Relaxed structures from a DFT study of interstitial O near the interface of Al2O3 on Ga-terminated GaAs(001)

They can include metastable forms and reference structures, such as a clean host or a free molecule. Learned potentials proposed many of the starting structures, and made any amorphous part.

A periodic cell (Al56As48Ga56H2O96), relaxed in r2SCAN:
258
Lattice="11.3358 0 0 0 11.3358 0 -0.0466 0.1965 31.2178" pbc="T T T"
Ga 5.35 6.141 0.145
Ga 8.124 2.684 0.226
O 1.706 4.101 0.232
Ga 8.677 8.714 0.173
Ga 0.135 11.314 0.335
Ga 2.459 8.884 0.415
Ga 5.273 0.51 0.5
Ga 2.884 2.973 0.983
As 9.76 4.29 1.362
As 1.215 7.121 1.516
As 7.052 7.336 1.479
As 4.079 10.126 1.736
As 9.901 10.097 1.738
As 4.414 4.571 1.823
As 1.342 1.402 1.919
As 6.971 1.454 1.906
Ga 8.412 5.75 2.88
Ga 11.191 3.01 2.983
Ga 2.726 5.825 3.044
Ga 5.608 8.659 3.006
Ga 11.271 8.56 3.071
Ga 8.447 0.052 3.227
Ga 5.7 3.056 3.242
Ga 2.764 0.082 3.321
As 9.806 7.145 4.43
As 9.841 1.591 4.511
As 1.309 4.379 4.451
As 4.156 7.262 4.458
As 4.206 1.595 4.582
As 7.113 4.468 4.56
As 1.311 9.959 4.586
As 6.982 9.99 4.558
Ga 11.247 0.126 5.92
Ga 2.723 2.982 5.937
Ga 5.575 5.837 5.893
Ga 11.248 5.785 5.893
Ga 8.423 8.553 5.92
Ga 5.608 0.141 5.97
Ga 8.458 2.982 5.966
Ga 2.775 8.607 5.974
As 4.178 4.397 7.323
As 1.335 7.185 7.349
As 9.838 10.018 7.318
As 1.333 1.525 7.354
As 7.032 1.559 7.367
As 9.869 4.379 7.372
As 6.994 7.189 7.37
As 4.182 10.046 7.369
Ga 8.447 0.106 8.749
Ga 2.755 0.11 8.784
Ga 11.256 2.937 8.778
Ga 5.581 2.968 8.762
Ga 2.77 5.792 8.76
Ga 8.418 5.765 8.78
Ga 5.596 8.628 8.784
Ga 11.265 8.626 8.764
As 1.359 4.357 10.147
As 4.186 1.526 10.18
As 9.847 1.501 10.2
As 7.004 4.352 10.214
As 4.167 7.218 10.199
As 9.833 7.205 10.172
As 1.349 10.023 10.221
As 7.038 10.043 10.17
Ga 11.286 5.784 11.54
Ga 5.626 0.105 11.587
Ga 11.275 0.112 11.646
Ga 2.741 2.934 11.565
Ga 8.396 2.88 11.623
Ga 5.595 5.81 11.61
Ga 8.426 8.622 11.604
Ga 2.764 8.609 11.674
As 9.889 4.327 12.916
As 4.14 4.359 12.949
As 1.37 1.548 13.046
As 1.319 7.139 13.045
As 6.979 7.266 13.039
As 4.249 10.05 13.037
As 9.867 9.989 13.048
As 6.985 1.469 13.098
Ga 8.48 5.77 14.236
Ga 2.874 0.171 14.429
Ga 5.481 2.956 14.396
Ga 11.268 2.992 14.435
Ga 2.765 5.709 14.441
Ga 11.299 8.598 14.493
Ga 8.424 11.323 14.495
Ga 5.541 8.62 14.591
As 6.99 4.445 15.57
As 9.866 1.495 15.799
As 9.833 7.046 15.818
As 1.579 9.972 15.773
As 4.002 7.191 15.89
As 4.116 1.646 15.986
As 1.356 4.314 15.954
As 7.082 9.956 16.088
Ga 8.213 2.893 16.885
Ga 0.217 0.189 16.97
Ga 5.619 5.816 17.038
Ga 5.803 0.392 17.225
Ga 0.159 5.973 17.318
Ga 8.21 8.017 17.343
Ga 2.38 2.713 17.598
Ga 2.653 8.566 17.673
O 6.985 1.775 17.884
O 0.908 7.671 17.901
H 5.031 4.755 18.038
O 6.671 7.15 17.951
O 1.287 1.23 18.186
O 11.165 10.401 18.424
O 8.699 3.689 18.454
O 4.314 8.377 18.653
O 4.782 11.217 18.696
Al 11.111 8.694 18.811
O 11.253 5.077 18.923
O 9.434 7.995 18.861
O 2.829 3.869 19.003
O 2.315 9.966 19.216
Al 7.543 2.42 19.497
Al 5.826 7.606 19.539
Al 1.12 11.281 19.55
Al 10.027 3.864 19.672
Al 4.012 9.733 19.793
Al 5.209 0.769 20.117
O 6.386 3.763 20.083
Al 4.391 4.023 20.083
Al 1.386 4.739 20.118
O 4.934 6.049 20.226
O 6.922 0.737 20.318
O 9.134 2.292 20.306
O 0.342 3.155 20.341
O 1.89 6.582 20.282
O 7.351 6.897 20.402
O 6.074 9.288 20.444
Al 8.893 7.67 20.581
O -0.011 8.583 20.59
O 4.356 2.212 20.706
Al 7.234 5.186 20.806
O 10.902 11.266 20.773
O 9.05 4.899 20.86
O 1.864 0.867 20.997
Al 3.475 6.677 21.04
O 8.744 9.347 21.121
O 3.825 8.432 21.175
Al 7.337 10.482 21.202
O 4.282 10.996 21.197
O 3.096 4.639 21.274
Al 9.744 1.113 21.35
Al 0.585 7.058 21.412
Al 10.413 9.787 21.594
Al 0.906 2.194 21.658
O 0.321 5.274 21.655
Al 3.388 1.169 21.84
O 9.902 7.117 22.053
O 8.575 0.226 22.225
Al 5.018 9.264 22.25
Al 10.002 5.242 22.393
O 6.766 5.189 22.527
O 10.78 1.831 22.616
O 2.183 2.711 22.81
O 6.474 10.312 22.845
O 3.556 6.524 22.919
Al 2.997 4.458 23.03
O 1.065 7.662 23.028
O 6.035 7.855 23.041
O 6.686 2.089 23.261
O 9.034 3.834 23.31
Al 5.399 6.161 23.329
O 10.768 9.667 23.328
O 3.997 0.826 23.48
Al 7.244 3.777 23.509
O 4.642 4.339 23.63
O 3.72 9.383 23.622
Al 7.667 0.329 23.752
Al 10.658 7.596 23.833
Al 2.663 7.884 23.8
Al 9.851 2.435 24
O 10.644 5.801 24.031
Al 7.141 8.844 24.084
O 1.501 0.663 24.274
Al 5.351 1.603 24.278
O 2.031 4.419 24.546
Al 0.393 10.644 24.479
Al 3.086 10.872 24.482
Al 1.546 2.548 24.605
O 8.25 10.17 24.566
O 8.781 7.79 24.681
O 8.767 1.374 24.834
O 11.167 3.059 24.963
O 5.297 6.257 25.084
O 1.768 9.687 25.082
O 6.428 0.472 25.217
O 6.839 4.193 25.157
Al 5.03 4.423 25.425
Al 10.872 4.779 25.405
O 4.699 2.619 25.533
O 2.333 7.167 25.486
Al 9.483 9.364 25.503
O 11.026 8.146 25.583
O 6.113 8.938 25.629
O 10.61 10.759 25.816
Al 2.243 5.436 26.003
O 3.992 11.361 25.972
O 9.399 5.109 26.339
Al 5.867 7.308 26.335
Al 1.332 8.435 26.263
Al 7.797 1.126 26.414
O 2.036 2.281 26.367
Al 5.652 10.501 26.383
Al 8.964 7.079 26.505
Al 3.709 1.712 26.613
O 3.743 4.831 26.642
Al 7.61 4.546 26.734
O 0.636 5.207 26.736
O 7.344 6.483 26.809
O 7.927 2.749 27.041
O 8.876 8.895 27.095
Al 10.54 11.066 27.54
O 4.607 7.206 27.568
O 6.649 11.482 27.633
O 9.063 0.632 27.76
Al 0.867 2.292 27.765
O 6.035 4.472 27.756
O 2.1 8.961 27.826
O 4.847 9.807 27.9
O 0.704 0.542 28.015
O 10.673 3.138 27.987
O 9.94 6.9 28.002
Al 10.374 5.152 28.106
O 4.341 1.672 28.233
Al 4.518 5.485 28.226
Al 9.017 2.626 28.431
Al 3.765 8.507 28.353
O 11.021 9.679 28.496
O 8.605 4.479 28.735
Al 9.653 8.532 28.771
Al 4.88 11.331 28.768
Al 1.408 10.366 28.928
O 1.872 2.833 29.107
O 3.057 5.4 29.139
Al 7.712 11.432 29.226
Al 6.897 4.72 29.33
O 3.039 11.251 29.299
Al 3.128 1.694 29.55
O 0.095 5.338 29.569
O 5.715 5.987 29.632
O 8.437 9.821 29.702
Al 1.714 4.578 29.776
O 8.366 1.75 29.868
O 3.4 8.315 30.116
O 6.025 11.451 30.106
H 10.828 0.976 30.367
O 9.795 7.729 30.478
O 1.163 10.151 30.712
O 6.779 3.94 30.833
O 4.576 8.081 31.017
O 3.915 1.966 31.07
Ga 10.833 6.236 31.137

A periodic cell (Al56As48Ga56H2O96, charge -1, net moment 1 μB), relaxed in r2SCAN:
258
Lattice="11.3358 0 0 0 11.3358 0 -0.0466 0.1965 31.2178" pbc="T T T"
Ga 8.103 2.863 0.183
Ga 2.576 8.819 0.225
Ga 0.05 11.195 0.251
Ga 5.584 5.351 0.386
Ga 5.266 0.493 0.467
Ga 2.873 2.987 0.868
As 9.802 4.33 1.377
As 1.271 7.137 1.474
As 6.888 7.2 1.53
As 4.075 10.099 1.692
As 1.272 1.426 1.781
As 6.956 1.527 1.834
As 9.892 10.036 1.766
As 4.309 4.35 2.134
Ga 8.415 5.752 2.885
Ga 11.186 3.001 2.979
Ga 11.285 8.502 3.038
Ga 5.559 8.653 3.011
Ga 8.415 0.067 3.142
Ga 2.666 5.856 3.079
Ga 2.72 0.098 3.206
Ga 5.706 2.907 3.411
As 9.812 7.125 4.439
As 9.831 1.57 4.491
As 1.292 4.358 4.477
As 4.143 7.252 4.482
As 1.299 9.974 4.536
As 6.978 9.992 4.523
As 4.157 1.485 4.638
As 7.129 4.443 4.582
Ga 11.237 0.111 5.899
Ga 2.715 2.959 5.947
Ga 5.579 5.816 5.896
Ga 11.225 5.758 5.91
Ga 8.424 8.557 5.892
Ga 5.593 0.065 5.996
Ga 8.463 2.96 5.975
Ga 2.751 8.613 5.956
As 4.176 4.38 7.325
As 1.322 7.18 7.341
As 9.834 10.01 7.313
As 1.318 1.505 7.358
As 7.019 1.532 7.36
As 9.865 4.352 7.396
As 6.997 7.186 7.36
As 4.164 10.002 7.399
Ga 8.443 0.094 8.746
Ga 2.747 0.096 8.79
Ga 11.256 2.917 8.794
Ga 5.582 2.951 8.761
Ga 2.766 5.787 8.751
Ga 8.411 5.757 8.78
Ga 5.595 8.596 8.798
Ga 11.258 8.617 8.763
As 1.361 4.35 10.148
As 4.184 1.515 10.18
As 9.841 1.485 10.209
As 7.001 4.341 10.215
As 4.162 7.197 10.21
As 9.831 7.195 10.174
As 1.343 10.01 10.227
As 7.035 10.031 10.171
Ga 11.288 5.778 11.544
Ga 5.628 0.099 11.589
Ga 2.745 2.929 11.567
Ga 8.398 2.875 11.629
Ga 5.596 5.796 11.62
Ga 8.427 8.615 11.607
Ga 11.275 0.102 11.656
Ga 2.764 8.601 11.681
As 9.895 4.322 12.922
As 1.374 1.545 13.048
As 4.142 4.35 12.954
As 6.982 7.261 13.041
As 4.251 10.046 13.039
As 6.988 1.464 13.101
As 1.319 7.132 13.052
As 9.87 9.98 13.055
Ga 8.488 5.77 14.243
Ga 2.882 0.173 14.436
Ga 5.488 2.955 14.404
Ga 11.279 2.993 14.446
Ga 2.776 5.708 14.45
Ga 11.303 8.593 14.508
Ga 8.431 11.32 14.503
Ga 5.544 8.617 14.596
As 6.995 4.451 15.571
As 9.876 1.496 15.804
As 9.837 7.042 15.832
As 1.585 9.975 15.779
As 4.001 7.2 15.892
As 4.122 1.653 15.989
As 1.366 4.318 15.967
As 7.089 9.955 16.09
Ga 8.229 2.908 16.89
Ga 0.232 0.197 16.983
Ga 5.62 5.828 17.04
Ga 5.822 0.406 17.22
Ga 0.172 5.978 17.341
Ga 8.212 8.015 17.362
Ga 2.39 2.727 17.629
Ga 2.645 8.592 17.706
O 7.003 1.789 17.875
O 0.906 7.685 17.908
H 5.03 4.766 18.024
O 6.669 7.154 17.956
O 1.298 1.238 18.198
O 11.181 10.403 18.426
O 8.719 3.707 18.45
O 4.317 8.385 18.632
O 4.792 11.243 18.677
Al 11.113 8.702 18.833
O 11.271 5.077 18.935
O 9.437 8 18.872
O 2.846 3.886 19.02
O 2.336 9.983 19.224
Al 7.55 2.424 19.502
Al 5.821 7.606 19.557
Al 1.125 11.29 19.576
Al 10.046 3.862 19.68
Al 4.053 9.741 19.789
Al 5.214 0.791 20.105
O 6.4 3.77 20.086
Al 4.38 4.048 20.139
Al 1.396 4.752 20.164
O 4.908 6.037 20.242
O 6.927 0.755 20.304
O 9.15 2.289 20.287
O 1.879 6.611 20.299
O 0.353 3.16 20.362
O 7.35 6.887 20.401
O 6.101 9.306 20.383
Al 8.886 7.674 20.595
O 0.003 8.607 20.605
O 4.358 2.227 20.71
Al 7.262 5.176 20.821
O 10.905 11.273 20.764
O 9.069 4.893 20.862
O 1.86 0.89 21.019
Al 3.458 6.691 21.072
O 8.747 9.351 21.128
O 3.881 8.431 21.152
Al 7.336 10.489 21.195
O 4.29 11.006 21.165
O 3.053 4.653 21.308
Al 9.754 1.123 21.354
Al 0.574 7.072 21.442
Al 10.413 9.804 21.608
Al 0.913 2.221 21.705
O 0.331 5.277 21.674
Al 3.399 1.16 21.828
O 9.92 7.112 22.031
O 8.576 0.235 22.213
Al 5.019 9.25 22.289
Al 10.01 5.236 22.408
O 6.803 5.195 22.535
O 10.777 1.825 22.627
O 6.47 10.315 22.823
O 2.159 2.765 22.861
O 3.529 6.552 22.937
O 6.063 7.854 23.015
Al 2.952 4.527 23.104
O 1.058 7.66 23.058
O 6.697 2.083 23.243
O 9.046 3.824 23.304
Al 5.405 6.172 23.312
O 10.783 9.706 23.33
O 4.005 0.791 23.44
Al 7.26 3.77 23.517
O 4.65 4.372 23.548
O 3.729 9.36 23.629
Al 7.685 0.347 23.759
Al 10.652 7.596 23.847
Al 2.635 7.871 23.904
Al 9.866 2.438 24.022
O 10.649 5.8 24.031
Al 7.177 8.838 24.077
Al 5.358 1.557 24.241
O 1.535 0.663 24.293
O 8.265 10.188 24.542
Al 0.417 10.655 24.491
Al 3.09 10.862 24.475
O 8.837 7.833 24.601
Al 1.583 2.602 24.656
O 2.08 4.448 24.691
O 8.766 1.396 24.856
O 11.187 3.059 24.961
O 1.776 9.634 25.039
O 5.276 6.268 25.056
O 6.44 0.47 25.204
O 6.827 4.175 25.159
Al 5.031 4.416 25.323
O 4.673 2.604 25.428
Al 10.919 4.78 25.408
Al 9.506 9.398 25.48
O 2.329 7.125 25.592
O 11.027 8.149 25.581
O 6.129 8.941 25.595
O 10.632 10.786 25.827
O 4.002 11.377 25.94
O 9.418 5.1 26.315
Al 5.891 7.304 26.319
Al 1.327 8.426 26.291
Al 7.779 1.158 26.444
O 2.041 2.269 26.399
Al 2.306 5.43 26.398
Al 5.65 10.491 26.367
Al 9.049 7.099 26.468
Al 3.73 1.735 26.58
O 3.907 4.698 26.638
O 7.42 6.523 26.606
Al 7.611 4.609 26.736
O 0.582 5.121 26.807
O 7.881 2.787 27.064
O 8.908 8.902 27.056
O 4.675 7.221 27.586
Al 10.522 11.084 27.564
O 6.622 11.501 27.618
O 9.02 0.617 27.806
Al 0.848 2.295 27.776
O 2.103 9.021 27.782
O 4.824 9.821 27.848
O 6.178 4.776 27.87
O 10.056 6.926 27.948
O 0.689 0.556 28.044
O 10.646 3.094 28.018
Al 10.376 5.157 28.096
O 4.378 1.708 28.195
Al 4.48 5.507 28.204
O 2.636 5.645 28.381
Al 3.765 8.501 28.392
Al 8.952 2.748 28.468
O 11.014 9.694 28.503
Al 9.668 8.517 28.74
Al 4.859 11.328 28.732
O 8.676 4.555 28.752
Al 1.435 10.363 28.903
O 1.903 2.909 29.068
Al 7.694 11.428 29.204
Al 7.035 5.387 29.34
O 3.033 11.324 29.268
Al 3.158 1.751 29.495
O 7.482 7.07 29.473
Al 1.734 4.721 29.551
O 0.055 5.304 29.618
O 8.363 9.796 29.672
O 8.258 1.873 29.887
O 5.084 5.68 29.876
O 3.523 8.46 30.078
O 6.003 11.447 30.084
H 10.681 0.891 30.346
O 9.887 7.817 30.52
Ga 7.997 8.223 30.744
O 1.191 10.154 30.696
O 7.001 4.485 30.929
O 3.95 1.997 31.031
Ga 10.832 6.309 31.112
O 2.201 4.591 31.177

A periodic cell (Al56As48Ga56H2O96, charge -2), relaxed in r2SCAN:
258
Lattice="11.3358 0 0 0 11.3358 0 -0.0466 0.1965 31.2178" pbc="T T T"
Ga 8.093 2.869 0.198
Ga 2.567 8.826 0.238
Ga 11.288 11.115 0.3
Ga 5.576 5.346 0.403
Ga 5.283 0.502 0.487
Ga 2.853 2.97 0.892
As 9.805 4.338 1.385
As 1.26 7.166 1.501
As 6.865 7.174 1.534
As 9.66 9.846 1.568
As 4.081 10.104 1.7
As 1.244 1.403 1.757
As 6.979 1.519 1.856
As 4.296 4.341 2.14
Ga 8.411 5.764 2.893
Ga 11.192 2.99 2.978
Ga 11.2 8.604 2.966
Ga 5.574 8.656 3.018
Ga 2.664 5.871 3.081
Ga 8.521 11.349 3.074
Ga 2.704 0.109 3.199
Ga 5.713 2.907 3.409
As 9.822 7.15 4.427
As 9.823 1.569 4.484
As 1.29 4.365 4.476
As 4.143 7.262 4.488
As 1.283 9.972 4.516
As 7.001 10.019 4.504
As 4.156 1.486 4.635
As 7.131 4.443 4.588
Ga 11.244 0.122 5.88
Ga 2.717 2.966 5.937
Ga 5.581 5.824 5.891
Ga 11.221 5.774 5.894
Ga 2.738 8.632 5.939
Ga 8.419 8.566 5.873
Ga 5.602 0.066 5.978
Ga 8.474 2.96 5.967
As 4.177 4.387 7.325
As 1.322 7.191 7.338
As 9.837 10.019 7.305
As 1.32 1.514 7.357
As 7.021 1.537 7.358
As 9.866 4.364 7.394
As 7 7.197 7.359
As 4.166 10.01 7.391
Ga 8.447 0.101 8.736
Ga 2.766 5.798 8.743
Ga 2.753 0.106 8.779
Ga 11.259 2.929 8.785
Ga 5.586 2.958 8.753
Ga 8.415 5.768 8.772
Ga 5.595 8.607 8.788
Ga 11.257 8.628 8.752
As 1.363 4.361 10.149
As 4.187 1.524 10.181
As 9.844 1.495 10.207
As 7.004 4.352 10.215
As 4.165 7.207 10.21
As 9.832 7.207 10.175
As 1.346 10.021 10.225
As 7.039 10.039 10.17
Ga 11.29 5.79 11.539
Ga 5.632 0.108 11.584
Ga 11.278 0.113 11.65
Ga 2.749 2.94 11.563
Ga 8.401 2.885 11.623
Ga 5.599 5.806 11.615
Ga 8.43 8.627 11.604
Ga 2.766 8.612 11.675
As 9.898 4.333 12.923
As 1.377 1.555 13.049
As 4.145 4.361 12.957
As 6.985 7.271 13.043
As 4.255 10.056 13.04
As 6.992 1.473 13.103
As 1.322 7.143 13.054
As 9.872 9.992 13.058
Ga 8.491 5.781 14.242
Ga 2.886 0.184 14.434
Ga 5.492 2.965 14.402
Ga 11.282 3.003 14.444
Ga 2.777 5.719 14.448
Ga 11.306 8.605 14.507
Ga 8.434 11.332 14.503
Ga 5.547 8.627 14.594
As 6.998 4.461 15.574
As 9.88 1.507 15.808
As 9.838 7.054 15.836
As 1.589 9.987 15.782
As 4.005 7.208 15.894
As 4.125 1.666 15.991
As 1.368 4.328 15.969
As 7.09 9.966 16.095
Ga 8.234 2.92 16.893
Ga 0.237 0.208 16.986
Ga 5.623 5.835 17.043
Ga 5.824 0.419 17.224
Ga 0.174 5.988 17.342
Ga 8.214 8.027 17.364
Ga 2.393 2.74 17.632
Ga 2.651 8.601 17.703
O 7.006 1.802 17.88
O 0.91 7.693 17.912
H 5.036 4.774 18.03
O 6.672 7.162 17.962
O 1.301 1.25 18.203
O 11.185 10.414 18.429
O 8.722 3.72 18.454
O 4.321 8.398 18.635
O 4.792 11.259 18.682
Al 11.117 8.712 18.835
O 11.274 5.088 18.938
O 9.44 8.011 18.876
O 2.846 3.9 19.026
O 2.34 9.995 19.23
Al 7.551 2.437 19.506
Al 5.823 7.619 19.561
Al 1.129 11.302 19.579
Al 10.049 3.874 19.684
Al 4.058 9.753 19.793
Al 5.213 0.804 20.111
O 6.403 3.783 20.093
Al 4.382 4.063 20.145
Al 1.399 4.763 20.168
O 4.909 6.048 20.247
O 6.926 0.77 20.308
O 9.153 2.299 20.287
O 1.884 6.622 20.305
O 0.356 3.171 20.366
O 7.352 6.898 20.408
O 6.108 9.32 20.378
Al 8.888 7.688 20.597
O 0.008 8.62 20.605
O 4.358 2.241 20.715
Al 7.265 5.187 20.831
O 10.906 11.287 20.765
O 9.072 4.901 20.867
O 1.863 0.901 21.023
Al 3.461 6.703 21.082
O 8.751 9.365 21.129
O 3.891 8.442 21.155
Al 7.337 10.502 21.2
O 4.29 11.019 21.169
O 3.057 4.665 21.317
Al 9.754 1.135 21.358
Al 0.576 7.083 21.445
Al 10.419 9.816 21.608
Al 0.915 2.231 21.71
O 0.333 5.287 21.673
Al 3.4 1.176 21.838
O 9.925 7.123 22.028
O 8.572 0.251 22.215
Al 5.019 9.262 22.301
Al 10.013 5.245 22.412
O 6.808 5.208 22.545
O 10.778 1.838 22.628
O 6.469 10.327 22.823
O 2.167 2.77 22.863
O 3.531 6.566 22.946
O 6.065 7.866 23.019
Al 2.961 4.537 23.114
O 1.061 7.671 23.059
O 6.695 2.099 23.254
O 9.047 3.835 23.307
Al 5.408 6.184 23.324
O 10.792 9.721 23.325
O 4.011 0.801 23.446
Al 7.262 3.784 23.535
O 4.657 4.385 23.558
O 3.73 9.371 23.633
Al 7.687 0.359 23.766
Al 10.654 7.606 23.849
Al 2.632 7.885 23.92
Al 9.868 2.45 24.028
O 10.657 5.809 24.029
Al 7.181 8.845 24.085
O 1.539 0.67 24.295
Al 5.36 1.566 24.257
O 8.272 10.196 24.534
Al 0.421 10.662 24.498
Al 3.093 10.872 24.484
O 8.838 7.839 24.591
Al 1.589 2.613 24.666
O 2.09 4.454 24.696
O 8.768 1.407 24.858
O 11.193 3.073 24.957
O 1.78 9.639 25.044
O 5.278 6.284 25.064
O 6.446 0.477 25.207
O 6.831 4.192 25.176
Al 5.038 4.429 25.337
O 4.673 2.615 25.441
Al 10.921 4.792 25.411
Al 9.508 9.406 25.483
O 2.324 7.134 25.602
O 11.03 8.164 25.572
O 6.13 8.954 25.599
O 10.631 10.796 25.826
O 4.007 11.39 25.943
O 9.417 5.111 26.302
Al 5.892 7.318 26.331
Al 1.322 8.437 26.307
O 2.041 2.275 26.404
Al 2.312 5.441 26.421
Al 5.656 10.503 26.382
Al 7.785 1.166 26.458
Al 9.049 7.104 26.465
Al 3.731 1.743 26.597
O 3.915 4.712 26.649
O 7.42 6.538 26.617
Al 7.617 4.622 26.766
O 0.586 5.132 26.806
O 8.9 8.901 27.044
O 7.879 2.797 27.07
O 6.629 0.175 27.62
O 4.671 7.236 27.591
Al 10.523 11.086 27.571
O 9.026 0.628 27.799
Al 0.845 2.294 27.787
O 2.106 9.03 27.789
O 6.184 4.806 27.893
O 10.066 6.933 27.93
O 4.825 9.833 27.855
O 0.69 0.556 28.045
O 10.646 3.102 28.013
Al 10.383 5.17 28.101
O 4.374 1.708 28.21
Al 4.488 5.523 28.224
O 2.638 5.645 28.389
Al 3.765 8.515 28.405
Al 8.952 2.762 28.477
O 11.014 9.684 28.484
O 8.676 4.577 28.731
Al 9.648 8.513 28.745
Al 4.853 11.33 28.757
Al 1.422 10.361 28.927
O 1.905 2.91 29.068
Al 7.703 11.431 29.212
O 3.028 11.324 29.281
Al 7.047 5.44 29.364
Al 3.151 1.749 29.518
O 7.539 7.109 29.536
Al 1.737 4.717 29.562
O 0.061 5.303 29.618
O 8.381 9.802 29.639
O 8.256 1.883 29.885
O 5.093 5.727 29.887
O 3.518 8.473 30.086
O 6.011 11.451 30.092
H 10.692 0.857 30.356
O 9.938 7.811 30.495
O 1.175 10.144 30.707
Ga 8.08 8.275 30.831
O 6.996 4.489 30.922
O 3.955 1.998 31.044
Ga 10.861 6.315 31.125
O 2.205 4.579 31.183
